Calculated properties

compound; symmetry; method; remark; result
Ta2W2Co; I4/mmm; r²SCAN+rVV10; not the ground state; "density of states within about 0.2 eV of the Fermi level 0.476 states/eV per atom; spin polarisation near the Fermi level 42.81 %; largest spin moment on one atom 1.688 μB"
orthorhombic ZnNiRuSc; Pmmm, No. 47; vdW-DF; -; "density of states within about 0.2 eV of the Fermi level 0.478 states/eV per atom; mean Fermi velocity 4.276 10⁵ m/s"